Relaxed structures from a DFT study of interstitial H near the interface of SiO2 on Si(110)

They can include metastable forms and reference structures, such as a clean host or a free molecule. Learned potentials proposed many of the starting structures, and made any amorphous part.

A periodic cell (H7O73Si152, net moment 1 μB), relaxed in HSE06:
232
Lattice="10.8886 0 0 0 11.5491 0 -0.1241 0.8352 31.0585" pbc="T T T"
Si 1.442 4.08 0.512
Si 1.502 0.315 0.578
Si 1.424 7.892 0.649
Si 2.872 2.231 0.741
Si 2.824 6.008 0.701
Si 7.995 6.092 0.676
Si 2.721 9.863 0.7
Si 8.03 10.045 0.741
Si 6.73 8.062 0.784
Si 6.607 0.333 0.882
Si 6.703 4.16 0.928
Si 7.958 2.227 0.992
Si 0.034 0.299 2.498
Si 0.028 4.132 2.469
Si 9.533 6.055 2.484
Si 0.002 7.976 2.548
Si 9.555 2.21 2.644
Si 9.533 9.927 2.559
Si 4.037 6.072 2.717
Si 5.392 8.016 2.713
Si 3.982 9.895 2.694
Si 5.3 0.286 2.776
Si 4.015 2.24 2.775
Si 5.364 4.152 2.806
Si 1.3 0.284 4.513
Si 1.295 4.156 4.492
Si 8.175 6.059 4.464
Si 1.283 7.989 4.543
Si 8.175 9.915 4.514
Si 6.807 0.286 4.571
Si 2.623 2.224 4.618
Si 8.182 2.207 4.567
Si 6.824 4.135 4.609
Si 2.648 6.079 4.587
Si 6.816 7.988 4.565
Si 2.641 9.903 4.593
Si 10.842 4.144 6.435
Si 9.485 6.065 6.43
Si 5.423 0.285 6.477
Si 10.85 0.283 6.457
Si 4.057 2.213 6.484
Si 9.5 2.208 6.5
Si 5.426 4.138 6.496
Si 4.06 6.063 6.473
Si 5.43 7.986 6.478
Si 10.838 7.986 6.474
Si 4.059 9.907 6.477
Si 9.491 9.913 6.466
Si 1.343 0.279 8.373
Si 6.77 0.284 8.404
Si 2.697 2.21 8.395
Si 8.13 2.208 8.405
Si 1.338 4.138 8.352
Si 6.773 4.134 8.415
Si 2.702 6.061 8.39
Si 8.126 6.061 8.358
Si 1.339 7.983 8.384
Si 6.77 7.985 8.41
Si 2.704 9.904 8.404
Si 8.128 9.909 8.386
Si -0.023 0.277 10.298
Si 5.41 0.279 10.319
Si 4.051 2.205 10.317
Si 9.507 2.204 10.305
Si -0.028 4.135 10.275
Si 5.41 4.132 10.327
Si 4.057 6.06 10.314
Si 9.501 6.061 10.269
Si -0.02 7.981 10.309
Si 5.418 7.984 10.341
Si 4.055 9.902 10.337
Si 9.507 9.902 10.295
Si 2.676 2.201 12.221
Si 8.14 2.199 12.216
Si 1.331 4.137 12.199
Si 6.787 4.13 12.23
Si 2.696 6.059 12.227
Si 8.144 6.059 12.191
Si 1.334 7.982 12.247
Si 8.157 9.9 12.22
Si 1.33 11.817 12.231
Si 6.788 11.815 12.223
Si 6.786 7.989 12.265
Si 2.697 9.902 12.264
Si 4.07 2.182 14.108
Si 9.522 2.192 14.11
Si -0.028 4.125 14.117
Si 5.408 4.114 14.136
Si 4.085 6.072 14.126
Si 9.502 6.063 14.102
Si 5.419 11.821 14.134
Si -0.02 7.978 14.177
Si 5.421 7.996 14.203
Si 4.04 9.903 14.21
Si 9.499 9.891 14.154
Si -0.023 11.815 14.159
Si 1.465 4.106 15.938
Si 2.771 2.161 16.045
Si 8.209 2.195 16.038
Si 6.792 4.092 16.028
Si 2.718 6.067 16.019
Si 8.074 6.052 15.959
Si 8.082 9.902 16.036
Si 6.783 11.849 16.042
Si 1.303 7.966 16.14
Si 1.326 11.846 16.098
Si 6.709 7.985 16.188
Si 2.671 9.896 16.158
Si 0.177 4.189 17.835
Si 9.506 5.936 17.771
Si 9.637 2.332 17.936
Si 9.426 9.96 17.935
Si 4.125 2.175 17.981
Si 5.462 4.1 17.972
Si 4.037 5.97 17.953
Si 10.683 7.956 17.984
Si -0.041 11.82 18.039
Si 5.453 11.786 17.98
Si 3.989 9.961 18.142
Si 5.284 7.928 18.159
O 8.582 5.526 19.079
H 3.225 2.192 19.171
O 8.632 2.783 19.167
O 6.378 4.117 19.346
O 1 4.328 19.27
O 3.116 5.899 19.311
O 8.534 10.082 19.321
O 6.429 11.7 19.303
O 0.862 11.599 19.401
O 3.119 10.259 19.524
O 6.063 7.665 19.607
Si 7.955 4.163 19.687
Si 1.913 5.3 20.193
Si 7.437 10.843 20.222
Si 0.288 7.893 20.269
Si 1.766 10.635 20.34
O 1.043 9.249 20.74
O 1.058 6.546 20.763
H 9.856 7.895 20.924
Si 6.109 8.197 21.127
O 6.671 9.708 21.077
O 8.238 4.223 21.248
O 8.105 11.883 21.259
O 2.493 4.464 21.436
O 1.964 11.403 21.74
O 4.641 8.252 21.817
O 6.99 7.239 22.112
O 3.122 2.05 22.335
O 4.95 3.953 22.339
Si 3.36 3.642 22.494
Si 7.717 0.821 22.75
O 6.646 2.018 22.746
Si 8.709 4.618 22.716
Si 2.106 0.942 22.922
O 9.171 6.173 22.861
O 9.948 3.689 23.145
O 0.719 1.662 23.346
Si 8.088 7.295 23.318
Si 6.088 3.395 23.361
Si 4.457 8.342 23.423
O 9.057 1.235 23.525
O 8.422 8.885 23.496
O 7.01 11.161 23.516
O 7.359 4.371 23.598
O 3.23 9.298 23.804
Si 10.228 2.276 23.884
O 2.929 3.984 24.025
O 4.091 6.858 23.979
O 5.83 8.927 24.079
H 0.386 9.669 24.222
Si 7.226 9.746 24.221
O 2.671 11.761 24.256
O 5.337 3.216 24.793
O 7.793 6.886 24.881
Si 2.473 10.264 24.858
O 0.909 9.883 24.994
Si 3.891 3.738 25.314
O 10.183 2.545 25.485
Si 3.582 6.642 25.507
O 1.985 6.892 25.648
O 7.582 10.049 25.768
O 9.157 4.906 25.965
O 3.998 5.177 26.047
O 10.246 7.232 25.969
H 6.075 12.081 26.048
Si 8.815 6.47 26.067
O 3.272 2.631 26.294
O 4.372 7.763 26.337
O 3.097 10.079 26.347
Si 9.437 3.45 26.594
Si 0.786 7.032 26.72
Si 6.646 10.939 26.77
O 7.968 2.882 27.015
Si 4.147 9.136 27.149
O 5.507 9.948 27.301
O 1.401 1.199 27.531
O 8.141 6.872 27.494
O 0.762 5.712 27.632
Si 2.613 2.236 27.702
O 1.047 8.238 27.743
O 10.327 3.561 27.951
H 9.108 8.534 28.047
O 7.403 11.45 28.082
O 9.882 12.181 28.224
O 2.051 3.576 28.415
O 9.589 9.264 28.444
Si 7.341 3.168 28.489
Si 0.679 4.415 28.562
O 3.823 8.618 28.65
O 3.678 1.492 28.669
O 5.752 2.97 28.651
Si 0.517 12.081 28.706
Si 0.251 9.108 28.844
O 7.612 4.713 28.862
Si 7.451 6.32 28.862
O 5.912 6.839 28.922
O 0.959 10.554 28.891
Si 8.508 12.082 29.042
O 8.065 2.062 29.437
Si 4.791 7.783 29.649
Si 4.753 2.18 29.656
O 0.664 1.282 30.142
O 0.492 4.811 30.123
O 8.315 6.873 30.121
O 0.399 8.509 30.342
O 8.711 11.219 30.391
O 3.815 6.851 30.536
O 5.564 1.113 30.551
O 5.581 8.864 30.55
H 3.567 10.694 30.635
O 3.944 3.158 30.654
H 5.701 4.938 30.796

A periodic cell (H13O146Si304, charge +1), relaxed in HSE06:
463
Lattice="10.8886 11.5491 0 -10.8886 11.5491 0 -0.1241 0.8352 31.0585" pbc="T T T"
Si 1.521 4.103 0.538
Si 1.53 15.636 0.543
Si -2.928 6.091 0.65
Si -9.394 11.857 0.649
Si 1.511 11.86 0.638
Si 7.938 13.716 0.65
Si 2.876 6.049 0.679
Si 1.444 7.898 0.687
Si -8.164 9.865 0.74
Si 2.732 9.865 0.734
Si -2.957 13.729 0.652
Si -2.932 17.636 0.688
Si 2.871 17.585 0.7
Si 1.443 19.438 0.718
Si -2.825 9.936 0.808
Si 8.063 9.912 0.848
Si -4.257 11.776 0.838
Si 6.642 11.766 0.846
Si 2.915 13.741 0.791
Si -7.993 13.751 0.78
Si -4.205 8.042 0.864
Si 6.676 8.031 0.894
Si -4.219 15.69 0.879
Si 6.679 15.688 0.864
Si 0.032 4.126 2.441
Si 0.035 15.661 2.442
Si 0.013 0.305 2.521
Si -1.378 2.209 2.452
Si -1.369 6.046 2.459
Si 0.013 11.845 2.505
Si -1.38 13.75 2.451
Si -1.364 17.583 2.478
Si -0.002 7.96 2.56
Si -1.347 9.908 2.621
Si -0.009 19.503 2.577
Si -1.336 21.46 2.641
Si 4.061 6.039 2.709
Si -6.886 9.883 2.716
Si 3.993 9.885 2.719
Si 4.079 17.589 2.713
Si -5.501 7.993 2.786
Si 5.368 7.991 2.801
Si -5.539 11.804 2.768
Si 5.355 11.793 2.775
Si -6.841 13.752 2.798
Si 4.066 13.754 2.804
Si -5.5 15.671 2.801
Si 5.409 15.669 2.797
Si 1.286 4.129 4.48
Si -2.697 6.045 4.465
Si 1.297 7.967 4.54
Si -9.59 11.832 4.524
Si 1.294 11.831 4.515
Si -2.703 13.745 4.459
Si 8.188 13.748 4.461
Si 1.294 15.673 4.479
Si -2.703 17.588 4.474
Si 1.307 19.512 4.546
Si 2.649 6.046 4.567
Si -4.055 7.971 4.607
Si 6.83 7.968 4.61
Si -8.249 9.898 4.595
Si -2.704 9.901 4.558
Si 2.634 9.899 4.598
Si 8.181 9.899 4.567
Si -4.068 11.819 4.58
Si 6.824 11.821 4.585
Si -8.253 13.758 4.627
Si 2.641 13.752 4.625
Si -4.054 15.667 4.607
Si 6.841 15.674 4.61
Si 2.659 17.59 4.566
Si -1.387 2.196 6.425
Si -0.039 4.126 6.428
Si -1.389 6.051 6.431
Si -1.388 13.745 6.424
Si -0.036 15.672 6.427
Si -1.388 17.596 6.435
Si -0.034 0.274 6.463
Si 4.059 6.043 6.462
Si -5.461 7.97 6.495
Si -0.034 7.97 6.477
Si 5.425 7.97 6.499
Si -6.828 9.898 6.478
Si -1.381 9.898 6.492
Si 4.059 9.899 6.479
Si -5.462 11.826 6.48
Si -0.033 11.824 6.459
Si 5.427 11.825 6.483
Si -6.828 13.752 6.496
Si 4.062 13.752 6.497
Si -5.457 15.672 6.495
Si 5.434 15.672 6.495
Si 4.063 17.591 6.465
Si -0.033 19.515 6.478
Si -1.379 21.444 6.496
Si 1.34 4.124 8.352
Si 2.706 6.046 8.385
Si -2.756 6.051 8.358
Si -4.116 7.973 8.421
Si 1.348 7.972 8.388
Si 6.772 7.972 8.424
Si -8.18 9.896 8.406
Si -2.756 9.897 8.399
Si 2.708 9.897 8.408
Si 8.132 9.895 8.402
Si -9.541 11.822 8.379
Si -4.113 11.823 8.402
Si 1.347 11.823 8.377
Si 6.776 11.822 8.404
Si -8.187 13.75 8.406
Si -2.753 13.747 8.354
Si 2.703 13.749 8.407
Si 8.136 13.747 8.353
Si -4.11 15.672 8.411
Si 1.34 15.672 8.353
Si 6.78 15.672 8.412
Si -2.756 17.599 8.361
Si 2.707 17.594 8.386
Si 1.35 19.519 8.389
Si -1.382 2.196 10.27
Si -0.028 4.127 10.272
Si 4.061 6.049 10.311
Si -1.384 6.055 10.272
Si -5.469 7.974 10.347
Si -0.015 7.973 10.312
Si -6.829 9.896 10.338
Si -1.378 9.895 10.305
Si 4.06 9.896 10.341
Si -10.911 11.819 10.298
Si -5.472 11.821 10.321
Si -0.022 11.819 10.297
Si 5.417 11.82 10.323
Si -6.832 13.747 10.325
Si -1.382 13.745 10.272
Si 4.058 13.747 10.327
Si -5.472 15.672 10.326
Si -0.027 15.675 10.274
Si 5.418 15.672 10.327
Si -1.383 17.602 10.275
Si 4.062 17.598 10.312
Si -0.015 19.521 10.312
Si -1.377 21.443 10.306
Si 5.42 7.973 10.351
Si 1.331 4.131 12.197
Si -2.742 6.054 12.195
Si 2.697 6.052 12.223
Si 1.337 7.976 12.25
Si -2.729 9.895 12.229
Si 8.159 9.894 12.229
Si -9.557 11.812 12.229
Si -4.097 11.81 12.227
Si 1.331 11.813 12.23
Si 6.792 11.809 12.229
Si -8.211 13.745 12.226
Si -2.746 13.743 12.194
Si 2.679 13.745 12.228
Si 8.142 13.743 12.19
Si -4.098 15.674 12.231
Si 1.331 15.679 12.2
Si 6.791 15.675 12.232
Si -2.742 17.603 12.198
Si 2.698 17.6 12.224
Si 1.339 19.524 12.249
Si -4.1 7.983 12.268
Si 6.789 7.982 12.273
Si -8.19 9.898 12.265
Si 2.699 9.898 12.267
Si -1.364 2.19 14.086
Si -0.027 4.124 14.115
Si -1.386 6.06 14.109
Si 4.084 6.069 14.124
Si -5.468 11.82 14.138
Si 5.421 11.819 14.141
Si -6.817 13.73 14.113
Si -1.366 13.739 14.094
Si 4.073 13.73 14.115
Si -5.479 15.662 14.137
Si -0.026 15.671 14.12
Si 5.411 15.661 14.139
Si -1.385 17.608 14.112
Si 4.085 17.617 14.125
Si -5.471 7.993 14.198
Si -0.019 7.975 14.182
Si 5.419 7.993 14.205
Si -6.848 9.902 14.213
Si -1.388 9.889 14.163
Si 4.04 9.901 14.216
Si -0.021 11.814 14.156
Si -0.018 19.523 14.181
Si -1.387 21.436 14.162
Si -0.023 23.362 14.155
Si 1.465 4.106 15.939
Si 1.466 15.653 15.944
Si -2.817 6.053 15.969
Si 2.717 6.067 16.019
Si -2.813 9.903 16.042
Si 8.076 9.9 16.04
Si -4.106 11.85 16.049
Si 6.788 11.851 16.048
Si -2.68 13.747 16.024
Si 8.211 13.747 16.012
Si -4.098 15.641 16.034
Si 6.791 15.641 16.036
Si -2.815 17.601 15.973
Si 2.72 17.614 16.022
Si 1.3 7.966 16.147
Si -9.561 11.846 16.091
Si 1.331 11.848 16.091
Si -8.116 13.713 16.051
Si 2.777 13.712 16.054
Si 1.305 19.514 16.144
Si -4.186 7.986 16.181
Si 6.703 7.983 16.191
Si -8.219 9.897 16.161
Si 2.67 9.896 16.166
Si 0.175 4.195 17.835
Si -1.386 5.939 17.784
Si 0.179 15.744 17.842
Si -1.383 17.486 17.788
Si -1.25 2.332 17.906
Si -1.47 9.969 17.941
Si -1.25 13.884 17.921
Si -1.471 21.512 17.939
Si 4.036 5.973 17.955
Si -0.214 7.964 17.992
Si -5.437 11.79 17.991
Si -0.045 11.826 18.021
Si 5.462 11.788 17.993
Si -6.764 13.729 17.989
Si 4.132 13.725 17.994
Si -5.425 15.652 17.983
Si 5.467 15.651 17.99
Si 4.039 17.522 17.959
Si -0.21 19.512 17.986
Si -0.05 23.372 18.02
Si -5.609 7.937 18.148
Si 5.278 7.933 18.162
Si -6.909 9.971 18.153
Si 3.986 9.975 18.154
O -2.296 5.509 19.098
O -2.268 14.319 19.147
O 8.604 14.308 19.12
O -2.292 17.065 19.105
H -7.667 13.745 19.177
H 3.228 13.736 19.181
O 0.992 4.338 19.274
O 3.109 5.906 19.309
O -2.342 10.116 19.337
O 8.537 10.085 19.335
O -4.468 11.7 19.319
O 6.424 11.686 19.328
O 0.998 15.89 19.281
O 3.115 17.456 19.315
O -10.04 11.613 19.387
O 0.856 11.612 19.382
O -4.507 15.672 19.358
O 6.381 15.672 19.369
O -7.782 10.278 19.535
O 3.128 10.304 19.537
O -4.795 7.678 19.577
O 6.07 7.661 19.604
Si -2.924 4.137 19.685
Si -2.928 15.696 19.693
Si 1.901 5.319 20.191
Si 7.435 10.83 20.242
Si -3.452 10.855 20.24
Si 1.907 16.872 20.198
Si 0.289 7.92 20.274
Si -9.143 10.66 20.339
Si 1.759 10.669 20.34
Si 0.277 19.464 20.27
O 1.064 9.268 20.73
O 1.052 6.566 20.762
O 1.054 18.122 20.763
O 1.026 20.823 20.752
H -1.027 7.936 20.935
H -1.043 19.461 20.927
Si -4.76 8.187 21.102
Si 6.102 8.178 21.126
O -4.205 9.703 21.088
O 6.68 9.686 21.102
O -2.585 4.134 21.24
O -2.81 11.902 21.29
O 8.098 11.862 21.296
O -2.63 15.717 21.256
O 2.478 4.492 21.443
O 2.477 16.056 21.459
O -8.978 11.448 21.736
O 1.922 11.467 21.727
O -6.238 8.225 21.778
O 4.622 8.236 21.794
O -3.89 7.211 22.078
O -3.933 18.756 22.128
O 4.936 15.51 22.336
O -7.822 13.636 22.371
O 3.07 13.645 22.367
O -5.96 15.504 22.352
Si -7.556 15.224 22.509
Si 3.342 15.229 22.512
Si -2.165 4.597 22.703
O 6.619 13.561 22.746
Si -2.192 16.155 22.722
O -1.698 6.152 22.798
Si -3.191 12.378 22.785
Si 7.699 12.374 22.772
O -4.285 13.557 22.801
O -1.731 17.712 22.848
Si -8.829 12.514 22.938
Si 2.053 12.527 22.933
O -0.94 3.703 23.234
O -0.956 15.267 23.229
Si -2.78 7.265 23.272
Si 6.08 14.953 23.347
Si -2.817 18.819 23.316
O 0.686 1.664 23.437
Si -6.411 8.334 23.381
Si 4.429 8.347 23.395
O -2.451 8.854 23.447
O 0.689 13.251 23.425
Si -4.827 14.955 23.38
O -2.488 20.412 23.467
O -3.533 4.376 23.562
O -3.865 11.153 23.556
O 7 11.173 23.569
O -1.866 12.819 23.568
O 9.023 12.803 23.568
O -3.552 15.932 23.595
O -7.647 9.282 23.753
O 3.191 9.288 23.767
Si -0.697 2.283 23.965
O 2.916 4.05 24.038
O 4.101 6.877 24.005
O -5.042 8.912 24.034
O 5.803 8.929 24.048
Si -0.699 13.847 23.96
O 4.151 18.411 23.988
H 0.392 21.171 23.961
O 2.947 15.596 24.05
Si -3.638 9.707 24.187
Si 7.206 9.72 24.187
O -8.239 11.744 24.238
O 2.649 11.776 24.243
H 0.356 9.194 24.587
O 0.765 10.058 24.619
O -3.056 6.84 24.833
Si -8.479 10.229 24.763
Si 2.359 10.266 24.751
O -5.572 14.816 24.823
O 5.353 14.784 24.795
O 0.836 21.392 24.779
O -3.068 18.423 24.902
Si -7.019 15.346 25.328
Si 3.919 15.326 25.325
Si 3.586 6.698 25.532
Si 3.655 18.222 25.518
O -0.788 2.533 25.573
O 1.986 6.957 25.638
O -0.79 14.118 25.566
O 2.048 18.455 25.621
O -3.27 9.931 25.743
O 7.583 9.942 25.749
O -0.611 7.155 25.937
O -0.578 18.678 25.919
O -1.83 4.884 26.141
O 3.981 5.23 26.082
Si -2.091 6.479 26.082
O 4.061 16.76 26.073
Si -2.059 18.039 26.106
O -1.863 16.45 26.201
O -7.985 10.022 26.294
O 2.843 10.02 26.285
H -4.224 12.252 26.26
H 6.696 12.286 26.348
O -7.669 14.235 26.291
O 3.282 14.222 26.299
O -6.503 7.826 26.366
O 4.344 7.839 26.379
Si -1.432 3.443 26.746
Si 0.797 7.03 26.727
Si 0.846 18.538 26.673
Si -4.094 10.888 26.771
Si 6.741 10.889 26.767
Si -1.43 14.989 26.762
O 5.282 10.286 26.938
O -5.541 10.243 26.988
Si -6.784 9.256 27.063
Si 4.047 9.275 27.06
O -2.776 7.039 27.43
O -2.756 14.345 27.442
O 8.135 14.344 27.436
O -2.616 18.708 27.521
O -9.51 12.833 27.616
O 1.403 12.838 27.593
O 0.88 5.744 27.672
O 1.017 8.285 27.703
Si -8.238 13.83 27.731
Si 2.676 13.815 27.726
O 0.904 17.291 27.666
O 1.016 19.809 27.666
O -0.407 3.573 27.996
O -0.394 15.133 27.997
H -1.731 20.145 28.074
O 7.47 10.767 28.223
O -3.373 10.896 28.213
O 9.861 11.954 28.35
O -0.991 12.024 28.371
O 2.168 3.615 28.508
O -1.187 9.427 28.518
O 2.199 15.164 28.49
O -1.209 20.898 28.467
Si 0.792 4.457 28.612
O -7.036 8.876 28.621
O 3.875 8.912 28.63
O 3.774 13.03 28.62
O -7.124 13.055 28.611
Si 0.822 15.995 28.605
O -3.486 16.542 28.644
O -3.491 4.957 28.734
Si -3.477 6.555 28.796
Si -10.35 12.111 28.774
Si 0.574 12.107 28.768
Si -3.437 14.938 28.786
Si 7.458 14.913 28.797
Si -3.463 18.122 28.813
O -4.961 18.721 28.842
O -4.992 7.125 28.88
Si 0.371 9.172 28.87
O 1.136 10.598 28.934
Si -1.937 10.812 28.892
Si 8.88 10.826 28.918
O 5.937 14.405 28.877
O -4.965 14.454 28.887
Si 0.47 20.661 28.872
O 1.069 22.131 28.904
Si -6.136 7.983 29.642
Si 4.769 8.006 29.634
Si -6.081 13.632 29.703
Si 4.817 13.605 29.708
O -2.604 6.995 30.098
O -2.591 14.537 30.114
O 8.306 14.455 30.113
O 0.592 16.412 30.149
O -2.602 18.553 30.123
O 0.56 4.859 30.158
O -10.255 12.816 30.213
O 0.708 12.864 30.193
O 0.488 8.506 30.332
O 0.477 20.039 30.333
O 3.781 7.006 30.435
O 3.742 18.549 30.439
O 8.85 10.774 30.498
O -2.052 10.89 30.494
O 5.559 12.442 30.55
O -5.352 12.468 30.547
O 5.543 8.989 30.649
H -7.369 10.701 30.638
O -5.385 8.985 30.655
H 3.556 10.707 30.656
O -6.902 14.584 30.714
O 4.005 14.561 30.722
H -5.274 16.589 30.781
H 5.592 16.57 30.794
